Relaxed structures from a DFT study of Nb on Al's site in ScAl7N8 (Cm)

They can include metastable forms and reference structures, such as a clean host or a free molecule. Learned potentials proposed many of the starting structures, and made any amorphous part.

A periodic cell (Al27N32NbSc4, charge +2), relaxed in r2SCAN with forces of up to 0.18 eV/Å left:
64
Lattice="-5.0116 6.3218 5.4805 5.0116 6.3218 -5.4805 -5.0257 6.3218 -5.484" pbc="T T T"
Al 0.055 10.995 -8.248
N -0.644 9.487 -7.419
Al -2.512 9.415 -7.306
Nb -2.495 12.645 -7.324
N -0.532 12.644 -7.304
Al 0.017 6.323 -5.462
N 1.975 6.323 -5.461
Al -4.995 9.484 -5.463
N -3.043 9.484 -5.47
Sc -0.007 9.489 -5.485
N 2.063 9.497 -5.493
N -2.966 12.645 -5.457
Al -4.996 15.805 -5.463
N -3.043 15.805 -5.47
Al -2.471 7.88 -4.552
Al 2.563 7.933 -4.612
N -0.59 7.814 -4.504
N -5.608 7.992 -4.501
N -5.606 10.958 -4.486
Al -2.466 11.025 -4.493
N -0.599 11.162 -4.498
N -5.606 14.331 -4.486
Al -2.466 14.264 -4.492
N -5.608 17.296 -4.5
N 1.924 4.708 -2.754
N 1.925 7.938 -2.755
Al -4.956 7.973 -2.769
N -3.067 4.734 -2.731
Al -0.039 4.731 -2.75
N -3.067 7.912 -2.731
Al -0.04 7.915 -2.75
N -3.091 11.046 -2.715
Al -4.996 11.05 -2.726
Al 0.02 11.092 -2.73
Al -4.996 14.239 -2.726
N -3.091 14.243 -2.714
N -0.575 6.323 -1.935
N -5.656 9.479 -1.939
N -0.641 12.645 -1.935
Al -2.441 3.162 -1.825
N -0.525 3.156 -1.826
Al -2.493 6.323 -1.849
Al -2.442 9.483 -1.825
N -0.526 9.489 -1.826
Al -7.524 9.553 -1.827
Al -7.459 12.645 -1.835
N -5.546 12.645 -1.827
Al -2.519 12.645 -1.845
N -2.997 6.323 0.009
Sc -0.076 6.322 0.036
Sc -5.019 9.478 -0.005
N -2.951 9.47 -0.012
N -7.962 12.644 -0.013
Al -4.935 6.322 0.081
Al -2.449 11.035 0.869
Al -7.482 11.088 0.929
Al -2.459 4.718 0.951
N -5.609 7.804 0.983
Al -2.46 7.928 0.951
N -5.601 11.153 0.977
N -3.087 4.768 2.747
N -3.086 7.878 2.748
Al -4.992 7.876 2.751
Sc -5.004 6.322 5.468

A periodic cell (Al27N32NbSc4, atomic moments summing to 1.5 μB), relaxed in r2SCAN with forces of up to 0.27 eV/Å left:
64
Lattice="-5.0116 6.3218 5.4805 5.0116 6.3218 -5.4805 -5.0257 6.3218 -5.484" pbc="T T T"
Al 0.018 11.054 -8.21
N -0.634 9.484 -7.425
Al -2.507 9.427 -7.335
Nb -2.74 12.645 -7.309
N -0.502 12.645 -7.279
Al 0.024 6.323 -5.457
N 1.984 6.323 -5.453
Al -4.985 9.494 -5.459
N -3.033 9.496 -5.474
Sc -0.006 9.49 -5.492
N 2.062 9.516 -5.506
Sc -5.019 12.644 -5.462
Al -4.984 15.795 -5.459
N -3.032 15.793 -5.474
N -2.95 12.644 -5.247
Al -2.487 7.886 -4.557
Al 2.567 7.959 -4.597
N -0.615 7.814 -4.525
N -5.595 8.002 -4.5
N -5.608 10.962 -4.489
Al -2.444 11.047 -4.468
N -0.565 11.148 -4.477
Al -2.444 14.242 -4.468
N -5.608 14.327 -4.489
N -5.595 17.287 -4.499
N 1.875 4.568 -2.852
N 1.875 8.078 -2.852
Al -0.014 4.702 -2.774
Al -0.014 7.943 -2.774
N -3.069 4.737 -2.739
Al -4.994 7.913 -2.73
N -3.069 7.909 -2.739
Al -4.983 11.044 -2.737
N -3.081 11.034 -2.685
Al 0.038 11.091 -2.722
Al -4.982 14.246 -2.737
N -3.081 14.256 -2.686
N -0.54 6.323 -1.98
Al -2.476 6.323 -1.855
Al -7.518 9.54 -1.854
N -5.645 9.483 -1.945
N -0.638 12.645 -1.935
N -0.537 3.147 -1.818
Al -2.444 3.178 -1.825
Al -2.444 9.468 -1.826
N -0.536 9.498 -1.818
Al -7.445 12.644 -1.828
N -5.531 12.645 -1.829
Al -2.516 12.645 -1.835
Al -4.978 6.323 0.036
N -3.004 6.323 0.002
Sc -5.018 9.478 -0.012
N -2.949 9.451 -0.026
N -7.98 12.645 -0.016
Sc -0.01 12.645 -0.002
Al -2.459 4.736 0.943
Al -2.459 7.909 0.943
Al -2.445 11.008 0.884
Al -7.498 11.082 0.923
N -5.577 7.819 1.003
N -5.627 11.153 0.955
N -3.07 4.788 2.755
Al -4.973 7.877 2.759
N -3.07 7.858 2.755

A periodic cell (Al27N32NbSc4, charge -2), relaxed in r2SCAN with forces of up to 0.27 eV/Å left:
64
Lattice="-5.0116 6.3218 5.4805 5.0116 6.3218 -5.4805 -5.0257 6.3218 -5.484" pbc="T T T"
Al -0.014 11.061 -8.208
Al -2.498 9.432 -7.35
N -0.624 9.469 -7.421
Nb -2.982 12.636 -7.291
N -0.488 12.635 -7.287
N 1.995 6.314 -5.47
Al -4.966 9.512 -5.476
N -3.013 9.478 -5.478
Sc -0.004 9.472 -5.483
N 2.063 9.513 -5.522
Al -4.966 15.759 -5.477
N -3.013 15.793 -5.478
Al 0.034 6.314 -5.436
N -2.939 12.636 -5.186
Al -2.479 7.876 -4.551
Al 2.579 7.959 -4.596
N -0.614 7.804 -4.52
N -5.58 7.999 -4.52
N -5.619 10.93 -4.479
Al -2.445 11.054 -4.481
N -0.555 11.133 -4.476
Al -2.445 14.217 -4.481
N -5.619 14.342 -4.479
N -5.58 17.272 -4.521
N 1.871 4.486 -2.91
N 1.871 8.142 -2.909
N -3.096 4.717 -2.753
N -3.096 7.911 -2.753
Al -4.977 11.034 -2.752
Al -4.977 14.237 -2.752
Al 0.02 4.712 -2.737
Al -5.025 7.888 -2.726
Al 0.02 7.915 -2.737
N -3.077 11.015 -2.685
Al 0.043 11.076 -2.727
N -3.077 14.256 -2.685
N -0.65 6.314 -2.048
Al -2.513 6.314 -1.867
Al -7.51 9.519 -1.87
N -5.636 9.48 -1.94
Al -2.517 12.636 -1.854
N -0.636 12.636 -1.945
N -0.55 3.123 -1.823
Al -2.447 3.178 -1.834
Al -2.447 9.45 -1.834
N -0.55 9.504 -1.824
Al -7.435 12.636 -1.825
N -5.521 12.636 -1.823
Al -5.011 6.313 0.01
N -3.02 6.314 0.01
Sc 0.006 6.314 -0.04
N -2.949 9.438 -0.042
Sc -5.016 9.476 -0.003
N -7.979 12.636 -0.017
Sc -0.012 12.636 -0.007
Al -2.454 4.73 0.939
Al -2.454 7.899 0.939
Al -2.433 10.991 0.885
Al -7.49 11.073 0.929
N -5.566 7.815 1.004
N -5.625 11.144 0.96
N -3.065 4.79 2.762
N -3.065 7.839 2.762
Al -4.968 7.874 2.754

A periodic cell (Al27N32NbSc4, charge -4), relaxed in r2SCAN with forces of up to 0.26 eV/Å left:
64
Lattice="-5.0116 6.3218 5.4805 5.0116 6.3218 -5.4805 -5.0257 6.3218 -5.484" pbc="T T T"
Al -0.017 10.997 -8.241
N -0.597 9.439 -7.385
Nb -2.908 12.644 -7.375
Al -2.47 9.431 -7.339
N -0.124 12.645 -7.292
N -2.942 6.323 -5.473
N 2.048 6.323 -5.479
N -2.986 9.488 -5.481
N 2.09 9.539 -5.536
Al -4.935 9.563 -5.51
Al -4.935 15.726 -5.51
N -2.986 15.801 -5.481
Al 0.089 6.323 -5.367
Sc 0.02 9.465 -5.437
N -2.919 12.644 -5.263
N -5.549 8.032 -4.561
Al 2.618 7.989 -4.61
N -5.549 17.258 -4.56
N -0.584 7.805 -4.484
Al -2.445 7.891 -4.519
N -5.59 10.965 -4.471
Al -2.453 11.076 -4.503
N -0.566 11.135 -4.457
Al -2.453 14.213 -4.503
N -5.59 14.324 -4.471
N 1.999 4.472 -2.919
N 2 8.173 -2.919
N -3.16 4.621 -2.804
Al -5.029 7.971 -2.761
N -3.16 8.024 -2.804
Al 0.073 4.985 -2.65
Al 0.072 7.66 -2.65
N -3.05 11.046 -2.69
Al -4.948 11.065 -2.744
Al 0.063 11.052 -2.713
Al -4.949 14.224 -2.744
N -3.05 14.244 -2.69
N -1.149 6.323 -1.954
Al -2.405 3.201 -1.856
Al -2.405 9.444 -1.856
Al -7.482 9.536 -1.858
N -5.608 9.529 -1.904
Al -2.474 12.645 -1.856
N -0.594 12.644 -1.946
N -0.516 3.162 -1.836
Al -2.935 6.323 -1.83
N -0.516 9.483 -1.837
Al -7.409 12.645 -1.798
N -5.494 12.645 -1.789
Sc -0.061 6.323 -0.205
N -2.921 9.429 -0.056
Sc -4.992 9.503 0.043
Sc -10.023 12.645 -0.006
Al -5.008 6.323 0.079
N -3.093 6.323 0.151
Al -2.394 10.978 0.871
Al -2.432 4.746 0.961
N -5.577 7.833 1.024
Al -2.432 7.9 0.961
Al -7.456 11.076 0.961
N -5.596 11.162 0.996
N -3.043 4.802 2.791
N -3.043 7.844 2.791
Al -4.949 7.916 2.768

A periodic cell (Al27N32NbSc4, charge -4, atomic moments summing to 1.2 μB), relaxed in r2SCAN with forces of up to 0.18 eV/Å left:
64
Lattice="-5.0116 6.3218 5.4805 5.0116 6.3218 -5.4805 -5.0257 6.3218 -5.484" pbc="T T T"
Al -0.022 11.012 -8.231
N -0.602 9.444 -7.387
Al -2.477 9.442 -7.337
Nb -2.824 12.644 -7.313
N -0.122 12.645 -7.265
Sc -5.025 6.323 -5.475
N -2.947 6.323 -5.474
N -2.986 9.471 -5.475
N 2.093 9.522 -5.535
Al -4.938 9.556 -5.498
Al -4.939 15.733 -5.497
N -2.987 15.818 -5.475
Al 0.067 6.323 -5.416
Sc 0.031 9.459 -5.44
N -2.902 12.645 -5.253
Al 2.606 7.937 -4.588
N -0.575 7.793 -4.481
Al -2.441 7.882 -4.516
N -5.555 8.035 -4.55
N -5.589 10.971 -4.477
Al -2.443 11.064 -4.515
N -0.549 11.131 -4.453
Al -2.443 14.225 -4.514
N -5.589 14.319 -4.477
N -5.555 17.255 -4.55
N 1.934 4.434 -2.941
N 1.936 8.208 -2.938
N -3.153 4.631 -2.794
Al -5.033 7.956 -2.75
N -3.153 8.015 -2.794
Al -4.954 11.061 -2.752
Al -4.954 14.228 -2.753
N -3.055 11.038 -2.708
Al 0.065 11.057 -2.705
N -3.055 14.252 -2.708
Al 0.074 4.904 -2.633
Al 0.074 7.741 -2.634
N -1.093 6.323 -2.004
Al -2.417 3.19 -1.85
Al -7.489 9.526 -1.856
N -5.614 9.523 -1.905
Al -2.417 9.455 -1.851
Al -2.485 12.645 -1.882
N -0.602 12.645 -1.942
N -0.523 3.158 -1.829
Al -2.896 6.323 -1.836
N -0.523 9.487 -1.829
Al -7.422 12.645 -1.804
N -5.51 12.645 -1.808
Sc -0.07 6.323 -0.221
N -2.918 9.445 -0.055
Sc -4.98 9.509 0.041
N -3.001 12.645 -0.047
Al -4.979 6.323 0.09
N -3.054 6.323 0.138
Al -2.405 11.03 0.891
Al -2.429 4.73 0.964
N -5.561 7.837 1.027
Al -2.429 7.916 0.964
Al -7.453 11.085 0.965
N -5.588 11.175 0.999
N -3.046 4.801 2.79
N -3.046 7.844 2.79
Al -4.947 7.91 2.775

A periodic cell (Al27N32NbSc4, charge -3, atomic moments summing to 0.7 μB), relaxed in r2SCAN with forces of up to 0.29 eV/Å left:
64
Lattice="-5.0116 6.3218 5.4805 5.0116 6.3218 -5.4805 -5.0257 6.3218 -5.484" pbc="T T T"
Al -0.003 11.006 -8.237
N -0.609 9.449 -7.399
Al -2.48 9.439 -7.342
Nb -2.861 12.645 -7.3
N -0.134 12.645 -7.285
Sc -4.996 6.323 -5.483
N -2.927 6.323 -5.476
N 2.026 6.323 -5.479
Al -4.936 9.545 -5.492
N -2.982 9.485 -5.477
Sc 0.014 9.47 -5.453
N 2.079 9.532 -5.526
Al -4.936 15.744 -5.492
N -2.982 15.805 -5.478
Al 0.065 6.323 -5.416
N -2.909 12.645 -5.253
Al 2.601 7.976 -4.613
N -0.561 7.801 -4.477
Al -2.432 7.887 -4.519
N -5.564 8.02 -4.549
N -5.588 10.961 -4.48
Al -2.449 11.064 -4.491
N -0.562 11.138 -4.459
Al -2.449 14.225 -4.491
N -5.588 14.328 -4.48
N -5.565 17.269 -4.548
N 1.97 4.514 -2.91
N 1.97 8.132 -2.91
N -3.143 4.628 -2.798
Al -5.014 7.961 -2.756
N -3.142 8.018 -2.798
Al -4.954 11.061 -2.751
Al -4.954 14.229 -2.751
N -3.054 11.046 -2.688
Al 0.061 11.064 -2.716
N -3.054 14.244 -2.688
Al 0.043 4.889 -2.629
Al 0.043 7.756 -2.629
N -1.087 6.323 -2.017
Al -7.491 9.529 -1.862
N -5.62 9.519 -1.919
Al -2.481 12.645 -1.851
N -0.599 12.644 -1.936
Al -2.417 3.191 -1.846
N -0.519 3.151 -1.827
Al -2.886 6.323 -1.847
Al -2.417 9.454 -1.846
N -0.518 9.495 -1.827
Al -7.417 12.645 -1.809
N -5.505 12.645 -1.807
Sc -0.082 6.323 -0.218
N -2.932 9.436 -0.046
Sc -4.998 9.497 0.028
Al -4.982 6.323 0.076
N -3.059 6.323 0.12
Al -2.41 10.992 0.867
Al -2.43 4.743 0.955
N -5.574 7.829 1.021
Al -2.43 7.902 0.955
Al -7.444 11.081 0.962
N -5.572 11.166 1.003
N -3.047 4.794 2.779
Al -4.95 7.903 2.765
N -3.047 7.852 2.779

A periodic cell (Al27N32NbSc4, charge -3, atomic moments summing to 1.7 μB), relaxed in r2SCAN with forces of up to 0.23 eV/Å left:
64
Lattice="-5.0116 6.3218 5.4805 5.0116 6.3218 -5.4805 -5.0257 6.3218 -5.484" pbc="T T T"
Sc -0.027 12.645 -10.943
Al 0.001 11.016 -8.223
Nb -2.715 12.645 -7.46
N -0.609 9.446 -7.393
Al -2.484 9.407 -7.321
N -0.179 12.644 -7.26
N -2.959 6.323 -5.475
Al -4.96 9.523 -5.479
N -3.005 9.482 -5.471
N 2.1 9.505 -5.51
Al -4.96 15.766 -5.479
N -3.005 15.808 -5.471
Al 0.054 6.323 -5.443
Sc 0.041 9.463 -5.448
N -2.882 12.645 -5.298
Al 2.591 7.9 -4.551
N -0.588 7.795 -4.499
Al -2.458 7.887 -4.521
N -5.564 8.034 -4.528
N -5.574 10.985 -4.498
Al -2.441 11.069 -4.508
N -0.555 11.127 -4.458
Al -2.44 14.221 -4.508
N -5.574 14.305 -4.498
N -5.564 17.256 -4.528
N 1.909 4.433 -2.881
N 1.908 8.213 -2.881
N -3.13 4.65 -2.773
N -3.13 7.996 -2.773
Al -4.955 11.061 -2.755
Al -4.955 14.229 -2.755
Al 0.034 4.888 -2.684
Al 0.034 7.757 -2.684
Al -5.011 7.951 -2.742
N -3.055 11.036 -2.71
Al 0.063 11.058 -2.71
N -3.055 14.253 -2.71
N -1.023 6.323 -1.977
N -5.621 9.521 -1.912
Al -2.486 12.645 -1.883
N -0.601 12.645 -1.936
Al -2.417 3.184 -1.833
N -0.518 3.17 -1.82
Al -2.834 6.323 -1.822
Al -2.417 9.462 -1.834
N -0.518 9.476 -1.82
Al -7.495 9.56 -1.841
Al -7.432 12.645 -1.808
N -5.522 12.645 -1.823
Sc 0.011 6.323 -0.19
N -3.023 12.645 -0.069
Sc -4.97 9.505 0.032
N -2.911 9.463 -0.03
Al -4.983 6.323 0.089
N -3.061 6.323 0.119
Al -2.421 11.068 0.93
Al -2.426 4.737 0.952
N -5.567 7.84 1.022
Al -2.426 7.908 0.952
Al -7.47 11.08 0.96
N -5.6 11.172 0.982
N -3.047 4.805 2.777
N -3.046 7.841 2.777
Al -4.949 7.909 2.77

A periodic cell (Al27N32NbSc4, charge -3, atomic moments summing to 3 μB), relaxed in r2SCAN with forces of up to 0.18 eV/Å left:
64
Lattice="-5.0116 6.3218 5.4805 5.0116 6.3218 -5.4805 -5.0257 6.3218 -5.484" pbc="T T T"
Al 0.028 11.035 -8.235
N -0.604 9.469 -7.435
Al -2.493 9.548 -7.316
N -0.249 12.645 -7.33
Al -2.493 15.741 -7.316
Nb -2.602 12.645 -7.051
Sc -5.018 6.323 -5.485
Al 0.055 6.323 -5.474
Al -4.965 9.504 -5.467
Sc 0.001 9.491 -5.49
N 2.068 9.529 -5.53
Al -4.965 15.785 -5.467
N -3.033 9.428 -5.444
N -3.033 15.861 -5.444
N -3.093 12.645 -4.963
Al 2.558 7.948 -4.611
N -0.585 7.802 -4.531
Al -2.451 7.87 -4.544
N -5.6 8.002 -4.527
N -5.615 10.947 -4.49
Al -2.442 11.04 -4.524
N -0.54 11.142 -4.454
Al -2.441 14.249 -4.524
N -5.615 14.342 -4.49
N -5.6 17.287 -4.526
N 1.878 4.553 -2.943
N 1.878 8.093 -2.943
N -3.079 4.701 -2.768
Al -4.984 7.932 -2.755
N -3.079 7.944 -2.768
Al -4.951 11.047 -2.762
Al -4.951 14.242 -2.762
Al 0.049 4.794 -2.733
Al 0.049 7.852 -2.733
N -3.051 10.999 -2.679
Al 0.071 11.066 -2.71
N -3.051 14.291 -2.679
N -0.791 6.323 -2.03
N -5.616 9.499 -1.954
Al -2.639 6.323 -1.852
Al -2.494 12.645 -1.901
N -0.605 12.645 -1.938
Al -2.419 3.196 -1.836
N -0.516 3.165 -1.818
Al -2.42 9.45 -1.836
N -0.516 9.48 -1.818
Al -7.428 12.645 -1.826
N -5.51 12.644 -1.843
Sc -0.041 6.323 -0.067
Al -4.995 6.323 0.028
N -2.943 9.439 -0.049
Sc -5.011 9.476 -0.01
N -7.961 12.645 -0.012
N -3.007 12.645 -0.041
N -3.021 6.323 0.059
Al -2.453 11.019 0.87
Al -7.462 11.098 0.937
N -5.596 11.165 0.949
Al -2.456 4.725 0.965
N -5.551 7.825 1.027
Al -2.456 7.921 0.965
N -3.043 4.767 2.79
Al -4.941 7.901 2.77
N -3.043 7.879 2.79

A periodic cell (Al27N32NbSc4, charge -1, atomic moments summing to 0.7 μB), relaxed in r2SCAN with forces of up to 0.17 eV/Å left:
64
Lattice="-5.0116 6.3218 5.4805 5.0116 6.3218 -5.4805 -5.0257 6.3218 -5.484" pbc="T T T"
Al 0.004 11.073 -8.201
N -0.629 9.483 -7.425
Al -2.502 9.43 -7.335
Nb -2.877 12.645 -7.345
N -0.502 12.645 -7.277
N 1.989 6.323 -5.454
Sc 4.998 6.323 -5.478
Al -4.979 9.502 -5.459
N -3.027 9.493 -5.472
Sc 0.002 9.488 -5.491
N 2.069 9.515 -5.505
Sc -4.972 12.645 -5.496
Al -4.98 15.787 -5.46
N -3.027 15.797 -5.472
Al 0.029 6.323 -5.449
N -2.911 12.645 -5.219
Al -2.486 7.888 -4.552
Al 2.573 7.959 -4.58
N -0.618 7.817 -4.531
N -5.589 8.004 -4.501
N -5.605 10.957 -4.49
Al -2.436 11.062 -4.472
N -0.551 11.139 -4.472
Al -2.436 14.227 -4.472
N -5.605 14.332 -4.49
N -5.589 17.285 -4.501
N 1.859 4.529 -2.863
N 1.859 8.116 -2.863
Al -0.015 4.703 -2.772
Al -0.015 7.942 -2.772
N -3.076 4.731 -2.739
Al -5.007 7.895 -2.72
N -3.076 7.914 -2.739
Al -4.978 11.043 -2.746
N -3.077 11.028 -2.682
Al 0.046 11.088 -2.721
Al -4.978 14.246 -2.746
N -3.077 14.262 -2.682
N -0.578 6.323 -2.02
Al -2.485 6.323 -1.851
Al -7.514 9.537 -1.855
N -5.64 9.484 -1.944
N -0.635 12.645 -1.934
N -0.543 3.14 -1.815
Al -2.445 3.178 -1.822
Al -2.445 9.467 -1.822
N -0.543 9.506 -1.816
Al -7.437 12.645 -1.823
N -5.524 12.645 -1.825
Al -2.516 12.645 -1.843
Al -5.004 6.323 0.024
N -3.016 6.323 0.011
Sc -5.01 9.479 -0.011
N -2.942 9.453 -0.024
N -7.982 12.645 -0.012
Al -2.45 4.743 0.942
Al -2.45 7.903 0.942
Al -2.439 11.008 0.901
Al -7.498 11.08 0.929
N -5.63 11.15 0.949
N -5.563 7.828 1.009
N -3.062 4.794 2.763
Al -4.966 7.88 2.76
N -3.062 7.852 2.763

A periodic cell (Al27N32NbSc4, charge -1, atomic moments summing to 2 μB), relaxed in r2SCAN with forces of up to 0.24 eV/Å left:
64
Lattice="-5.0116 6.3218 5.4805 5.0116 6.3218 -5.4805 -5.0257 6.3218 -5.484" pbc="T T T"
Al 0.024 11.061 -8.202
N -0.631 9.484 -7.414
Nb -2.653 12.645 -7.434
Al -2.512 9.418 -7.331
N -0.423 12.645 -7.263
Al 0.021 6.323 -5.465
Sc 4.976 6.323 -5.473
Al -4.99 9.495 -5.459
N -3.038 9.491 -5.47
Sc 0.016 9.48 -5.478
N 2.08 9.491 -5.497
Sc -5.002 12.645 -5.467
Al -4.99 15.794 -5.459
N -3.038 15.798 -5.471
N -2.966 12.645 -5.26
Al -2.495 7.887 -4.555
N -0.63 7.808 -4.531
Al 2.563 7.897 -4.533
N -5.582 8.012 -4.494
N -5.606 10.965 -4.488
Al -2.45 11.066 -4.492
N -0.562 11.146 -4.479
Al -2.45 14.223 -4.492
N -5.606 14.324 -4.488
N -5.582 17.277 -4.494
N 1.825 4.474 -2.859
N 1.825 8.172 -2.859
Al -0.018 4.694 -2.776
Al -0.018 7.951 -2.776
N -3.057 4.727 -2.734
Al -4.987 7.907 -2.722
N -3.057 7.919 -2.734
Al -4.983 11.041 -2.738
N -3.083 11.025 -2.704
Al 0.037 11.087 -2.722
Al -4.983 14.247 -2.738
N -3.083 14.265 -2.704
N -0.543 6.323 -1.981
Al -7.524 9.549 -1.85
N -5.642 9.484 -1.933
Al -2.526 12.645 -1.865
N -0.642 12.645 -1.94
N -0.548 3.14 -1.812
Al -2.446 3.165 -1.815
Al -2.484 6.323 -1.849
Al -2.446 9.481 -1.816
N -0.549 9.506 -1.812
Al -7.454 12.645 -1.825
N -5.542 12.644 -1.834
Al -4.963 6.323 0.04
N -2.99 6.323 0.02
Sc -4.995 9.488 0.002
N -2.931 9.477 -0.017
N -7.999 12.645 -0.014
N -3.052 12.645 -0.034
Al -2.455 4.722 0.948
Al -2.455 7.923 0.948
Al -7.506 11.08 0.926
Al -2.448 11.07 0.947
N -5.642 11.159 0.95
N -5.573 7.822 1.002
N -3.071 4.8 2.762
N -3.071 7.846 2.762
Al -4.974 7.88 2.758

A periodic cell (Al27N32NbSc4, charge +1, atomic moments summing to 0.8 μB), relaxed in r2SCAN with forces of up to 0.21 eV/Å left:
64
Lattice="-5.0116 6.3218 5.4805 5.0116 6.3218 -5.4805 -5.0257 6.3218 -5.484" pbc="T T T"
Al 0.048 11.024 -8.225
N -0.645 9.49 -7.424
Al -2.519 9.435 -7.332
Nb -2.539 12.644 -7.296
N -0.456 12.644 -7.279
Al 0.023 6.323 -5.461
N 1.981 6.323 -5.466
Al -4.992 9.484 -5.46
N -3.041 9.492 -5.477
Sc -0.013 9.489 -5.49
N 2.058 9.506 -5.502
Al -4.992 15.805 -5.46
N -3.04 15.797 -5.477
N -2.972 12.645 -5.367
Al -2.479 7.884 -4.559
Al 2.56 7.944 -4.602
N -0.604 7.813 -4.514
N -5.603 7.996 -4.495
N -5.61 10.955 -4.483
Al -2.463 11.033 -4.485
N -0.589 11.159 -4.487
N -5.61 14.334 -4.483
Al -2.463 14.256 -4.484
N -5.603 17.293 -4.495
Al -0.024 4.721 -2.76
N 1.888 4.653 -2.819
Al -0.024 7.925 -2.76
N 1.887 7.993 -2.819
N -3.058 4.733 -2.738
Al -4.964 7.942 -2.744
N -3.058 7.913 -2.738
Al -4.993 11.045 -2.725
N -3.088 11.04 -2.705
Al 0.026 11.09 -2.726
Al -4.993 14.244 -2.725
N -3.088 14.249 -2.705
Al -2.486 6.323 -1.851
N -0.555 6.323 -1.938
Al -7.53 9.532 -1.851
N -5.655 9.478 -1.944
N -0.639 12.645 -1.937
Al -2.441 3.169 -1.826
N -0.531 3.152 -1.821
Al -2.441 9.477 -1.826
N -0.531 9.494 -1.821
Al -7.455 12.645 -1.832
N -5.541 12.645 -1.829
Al -2.518 12.645 -1.842
N -2.992 6.323 0.012
Sc -0.067 6.323 0.047
Sc -5.024 9.478 -0.009
N -2.953 9.462 -0.021
N -7.974 12.645 -0.016
Sc -0.004 12.645 -0.006
Al -4.938 6.323 0.066
Al -2.463 4.722 0.949
Al -2.463 7.924 0.949
Al -2.451 11.023 0.878
Al -7.49 11.084 0.922
N -5.6 7.809 0.993
N -5.615 11.155 0.966
N -3.081 4.774 2.751
Al -4.986 7.877 2.754
N -3.081 7.872 2.75

A periodic cell (Al27N32NbSc4, charge +2), relaxed in r2SCAN with forces of up to 0.22 eV/Å left:
64
Lattice="-5.0116 6.3218 5.4805 5.0116 6.3218 -5.4805 -5.0257 6.3218 -5.484" pbc="T T T"
Al 0.016 11.057 -8.208
N -0.634 9.484 -7.415
Al -2.52 9.476 -7.325
Al -2.443 12.642 -7.303
N -0.531 12.642 -7.298
Nb -0.048 6.321 -5.47
N 1.934 6.32 -5.465
Al -4.994 9.473 -5.466
N -3.037 9.483 -5.469
Sc -0.009 9.533 -5.487
N 2.055 9.474 -5.483
N -2.974 12.642 -5.491
Al -4.995 15.811 -5.466
N -3.038 15.802 -5.468
N -0.604 7.841 -4.45
Al -2.531 7.923 -4.516
N -5.588 7.97 -4.504
Al 2.579 7.952 -4.514
N -5.615 10.954 -4.514
Al -2.478 11.087 -4.548
N -0.597 11.166 -4.487
Al -2.478 14.197 -4.548
N -5.615 14.331 -4.515
N -5.588 17.315 -4.503
Al -4.975 10.989 -2.785
Al -4.976 14.295 -2.787
N -3.086 4.723 -2.718
Al 0.051 4.741 -2.658
N 1.942 4.751 -2.727
Al -4.996 7.905 -2.728
N -3.086 7.917 -2.718
Al 0.05 7.898 -2.66
N 1.942 7.889 -2.727
N -3.083 11.051 -2.729
Al 0.021 11.081 -2.732
N -3.084 14.234 -2.729
N -0.628 6.32 -1.948
N -5.646 9.478 -1.932
Al -7.508 12.642 -1.883
N -5.565 12.642 -1.907
Al -2.489 12.642 -1.889
N -0.62 12.642 -1.91
N -0.528 3.148 -1.82
Al -2.442 3.154 -1.825
Al -2.517 6.32 -1.839
Al -7.531 9.486 -1.844
Al -2.443 9.486 -1.824
N -0.528 9.492 -1.821
Al -4.982 6.32 0.028
N -3.03 6.32 0.014
Sc -0.017 6.32 0.004
Sc -5.021 9.429 -0.007
N -2.958 9.489 -0.001
Sc -9.961 12.643 -0.01
N -7.846 12.642 -0.009
Al -2.469 4.727 0.938
Al -2.469 7.913 0.937
N -5.609 7.795 0.994
Al -7.543 11.04 0.965
Al -2.433 11.01 0.965
N -5.616 11.121 1.032
Al -4.991 7.881 2.748
N -3.082 7.892 2.75
N -3.082 4.748 2.751

A periodic cell (Al27N32NbSc4, atomic moments summing to 1.5 μB), relaxed in r2SCAN with forces of up to 0.31 eV/Å left:
64
Lattice="-5.0116 6.3218 5.4805 5.0116 6.3218 -5.4805 -5.0257 6.3218 -5.484" pbc="T T T"
Al 0.006 11.049 -8.201
N -0.636 9.466 -7.424
Al -2.517 9.472 -7.325
Al -2.449 12.643 -7.301
N -0.538 12.642 -7.291
N -2.791 6.321 -5.482
N 2.048 6.32 -5.47
Al -5.002 9.459 -5.464
N -3.06 9.492 -5.475
Sc 0.018 9.523 -5.485
N 2.08 9.469 -5.473
N -2.97 12.642 -5.485
Al -5.003 15.825 -5.464
N -3.061 15.792 -5.474
Al 2.558 7.887 -4.543
N -5.578 7.964 -4.492
Al -2.508 7.956 -4.493
N -5.612 10.939 -4.534
Al -2.471 11.082 -4.548
N -0.593 11.172 -4.498
Al -2.471 14.202 -4.548
N -5.611 14.345 -4.535
N -5.577 17.321 -4.492
N -0.649 7.994 -4.368
Al -4.967 11.015 -2.8
Al -4.967 14.27 -2.801
N -3.104 4.722 -2.693
Al 0.056 4.724 -2.67
N 1.954 4.751 -2.716
Al -5.007 7.912 -2.721
N -3.105 7.918 -2.694
Al 0.056 7.916 -2.672
N 1.954 7.89 -2.716
N -3.066 11.043 -2.737
Al 0.013 11.08 -2.74
N -3.066 14.241 -2.737
N -5.59 12.643 -2.096
N -0.618 6.321 -1.939
N -5.647 9.496 -1.943
Al -7.471 12.642 -1.917
N -0.609 12.642 -1.924
Al -2.435 3.15 -1.815
N -0.527 3.133 -1.801
Al -2.508 6.32 -1.837
Al -7.528 9.49 -1.843
Al -2.434 9.491 -1.816
N -0.527 9.507 -1.802
Al -2.508 12.642 -1.826
Al -4.977 6.32 0.027
N -3.024 6.321 0.021
Sc -0.015 6.32 0.011
Sc -4.992 9.44 -0.004
N -2.93 9.494 0.006
Sc -9.95 12.643 -0.013
Nb -5.294 12.638 -0.006
Al -2.458 4.715 0.939
Al -2.458 7.925 0.939
Al -2.453 11.075 0.938
N -5.605 7.791 0.982
Al -7.52 11.006 0.988
N -5.662 10.966 1.114
N -3.096 4.741 2.743
Al -4.998 7.882 2.74
N -3.096 7.899 2.743
